First-principles data

Crystal; Space group; Theory; Result; experiment
Ti4CoO8; C2/m; PBEsol; "density 4.522 g/cm³; average nearest-neighbor distance 1.945 Å; cell parameter a 9.276 Å; b-axis lattice constant 5.886 Å; lattice constant c 6.841 Å; β (conventional cell) 131.9 deg"; -
Zr4FePdP2; Pm; PBEsol; "density 7.213 g/cm³; average nearest-neighbor distance 2.527 Å; cell parameter a 5.266 Å; b-axis lattice constant 3.688 Å; lattice constant c 7.450 Å; β (conventional cell) 110.4 deg"; -
SrPdNiSi5; Imm2; r²SCAN; "density 4.932 g/cm³; average nearest-neighbor distance 2.412 Å; cell parameter a 4.288 Å; b-axis lattice constant 6.535 Å; lattice constant c 9.447 Å; average Si-site bond length (first coordination sphere) 2.615 Å"; -
AlB3N4; Amm2; HSE06; "density 3.314 g/cm³; average nearest-neighbor distance 1.578 Å; cell parameter a 2.661 Å; b-axis lattice constant 6.470 Å; lattice constant c 6.720 Å; average B-site bond length (4 nearest neighbors) 1.607 Å"; -
Ag8Al; I4/mmm; r²SCAN; "density 9.642 g/cm³; average nearest-neighbor distance 2.850 Å; cell parameter a 8.656 Å; lattice constant c 4.091 Å; average Al-site bond length (12 nearest neighbors) 2.863 Å"; -
iridium (Ir); -; PBEsol; "density 22.67 g/cm³; average nearest-neighbor distance 2.710 Å; cell parameter a 3.833 Å; average Ir-site bond length (12 nearest neighbors) 2.710 Å"; density 22.5 g/cm³ (cubic), a = 3.831 Å (fcc)
chlorogermane (GeH3Cl); Cmc21; HSE06+D3; "density 2.174 g/cm³; average nearest-neighbor distance 1.651 Å; cell parameter a 7.236 Å; b-axis lattice constant 5.590 Å; lattice constant c 8.393 Å; average Ge-site bond length (3 nearest neighbors) 1.515 Å"; -
Nb2MoO8; C2/m; r²SCAN; "density 4.476 g/cm³; average nearest-neighbor distance 1.882 Å; cell parameter a 20.67 Å; b-axis lattice constant 3.795 Å; lattice constant c 3.876 Å; β (conventional cell) 90.31 deg"; -